First-principles data

The etch step (*O)SiF3 + HF(g) + H2O(g) → *OH + H2O(g) + SiF4(g) (HF breaking the last Si-O back bond, with H2O as the proton's relay) on OH-terminated SiO2(101) (α-cristobalite, single silanols, 4.9 OH nm⁻²) (periodic slab with a lateral area of 1.63 nm²) was studied in r²SCAN+rVV10, where its final-state length of the newly formed O–H bond equals 0.96 Å.